First-principles data

At the HISS level, Ru2Ti2C3 (#12) shows a DOS near EF (about ±0.2 eV) of 0.364 states/eV per atom.

According to BEEF-vdW, Ti7Ge (#200) (in the V7Ge lattice) has a DOS near EF (about ±0.2 eV) of 1.480 states/eV per atom.